DFT results

Within DFT-PBE, neutral Li(i) in ordered LiCl0.5Br0.5 (P3m1, #156) (36-atom cell, from the pure elements) (remark: doubtful: it includes the strain energy of another functional's geometry) is found to have an E_form of 2.02 eV.
Within DFT-PBEsol, neutral Sb(Ga) (site 1 of 4) in Ga4AlAs4Sb (P1, #1) (30-atom cell, from the pure elements) (remark: doubtful) is found to have an E_form of 2.11 eV.
Neutral V(Ta) in ordered Ta0.5Nb0.5W (P2/m, #10) (32-atom cell, from the pure elements) was studied in DFT-PBEsol, where its E_form equals 3.90 eV.
Within DFT-PBEsol, neutral Co(i) in IrCoNiSi6 (Imm2, #44) (36-atom cell, from the pure elements) is found to have an E_form of -0.19 eV.
Neutral V(Zn) in Mg2ZnO3 (P2_1/m, #11) (24-atom cell, from the pure elements) was studied in DFT (LDA), where its E_form equals 5.56 eV.
A neutral Zn vacancy in Zn4SnSiO8 (I-4) (28-atom cell, from the pure elements) was studied in DFT-PBEsol, where its E_form equals 6.22 eV.
Within MACE-MPA-0 (machine-learned potential), neutral V(As) in In3P2As (P3m1, #156) (24-atom cell, from the pure elements) is found to have an E_form of 1.92 eV.
Neutral V(Ga) in CdGa2SnO6 (P-3m1, #164) (30-atom cell, from the pure elements) was studied in DFT-PBEsol, where its E_form equals 7.14 eV.
Within DFT-PBE, neutral V(N) (site 2 of 6) in InGa4AlN6 (P3m1, #156) (36-atom cell, from the pure elements) is found to have an E_form of 3.43 eV.
Neutral P(i) in Na4HgP2 (R-3m, #166) (28-atom cell, from the pure elements) was studied in DFT (r2SCAN), where its E_form equals 1.19 eV.
Within DFT-PBEsol, neutral V(Fe) in SrFe2As2 (I4/mmm, #139) (25-atom cell, from the pure elements) is found to have an E_form of 0.51 eV.
A neutral H interstitial in AlB2-type HfB2 (P6/mmm) (24-atom cell, Hf-rich) was studied in MS2 (remark: doubtful: it includes the strain energy of another functional's geometry), where its E_form equals 1.76 eV.
Neutral V(B) in AlB2-type MnB2 (24-atom cell, B-rich) was studied in PET-OMat-S (machine-learned potential), where its E_form equals 0.40 eV.
Neutral V(Sb) (site 3 of 3) in BiSb3Te6 (P1, #1) (30-atom cell, from the pure elements) was studied in PET-MAD-S 1.6+D3(BJ) (machine-learned potential), where its E_form equals 1.60 eV.
A neutral In-on-Al antisite (next to 2 As, 2 P and 2 Sb) in Al3InPAs2Sb (Amm2) (32-atom cell, from the pure elements) was studied in DFT (LDA) (remark: doubtful: it includes the strain energy of another functional's geometry), where its E_form equals 0.66 eV.
Within PET-OMat-S (machine-learned potential), neutral V(N) (site 2 of 2) in Sc2AlN3 (Immm, #71) (30-atom cell, from the pure elements) is found to have an E_form of 3.51 eV.
Neutral V(Mo) in TaMoN2 (P-6m2, #187) (36-atom cell, from the pure elements) was studied in PET-OMAD-S (machine-learned potential), where its E_form equals -0.05 eV.
Neutral V(Zn) in Zn2SiO4 (I-42d, #122) (28-atom cell, from the pure elements) was studied in AM05 (remark: doubtful: it includes the strain energy of another functional's geometry), where its E_form equals 6.47 eV.
Neutral Cl(i) in LiCl (Immm, #71) (under +1.5% of biaxial strain in the (110) plane, 54-atom cell, Cl-rich) was studied in SevenNet-0+D3(BJ) (machine-learned potential), where its E_form equals 2.16 eV.
Neutral In(i) in In5GaP6 (P3m1, #156) (36-atom cell, from the pure elements) was studied in PET-OMat-S+D3(BJ) (machine-learned potential), where its E_form equals 2.23 eV.
Within DFT (LDA), neutral V(O) (site 2 of 4) in ordered Hf0.5Zr0.5O2 (Pc, #7) (24-atom cell, from the pure elements) is found to have an E_form of 6.84 eV.
Neutral Te(Cd) in ordered CdTe0.25Se0.75 (P-43m, #215) (32-atom cell, from the pure elements) was studied in SevenNet-0+D3(BJ) (machine-learned potential), where its E_form equals 1.62 eV.
Within MACE-MPA-0 (machine-learned potential), a neutral O vacancy (site 3 of 3) in MgGeO3 (C2/m) (30-atom cell, from the pure elements) is found to have an E_form of 3.77 eV.
Within DFT-PBEsol, neutral Li(i) in O3-LiCoO2 (28-atom cell, from the pure elements) is found to have an E_form of 1.13 eV.